formula  space group  case  functional  result
Sr<sub>3</sub>TiMo<sub>2</sub>O<sub>9</sub>  No. 5  -  r2SCAN+U and PBEsol+U  highest polar LO phonon frequency 808 cm-1
BaH<sub>2</sub> (barium hydride)  No. 62  -  DFT-r2SCAN  mean on-site interatomic force constant (IFC) for Ba 83 N/m; mean on-site interatomic force constant (IFC) for H 31 N/m
ordered TiGe<sub>0.25</sub>Si<sub>0.75</sub>  No. 11  -  DFT-r2SCAN  mean on-site interatomic force constant (IFC) for Ti 183 N/m; mean on-site interatomic force constant (IFC) for Ge 199 N/m; mean on-site interatomic force constant (IFC) for Si 203 N/m
Ba<sub>2</sub>CaGa<sub>2</sub>As<sub>4</sub>  No. 12  conduction electrons  HSE06+SOC  S (600 K, doping 1e+18 cm⁻³) -428 μV K⁻¹; S (600 K, doping 1e+19 cm⁻³) -348 μV K⁻¹; S (600 K, doping 1e+20 cm⁻³) -175 μV K⁻¹; S (600 K, doping 1e+21 cm⁻³) -23 μV K⁻¹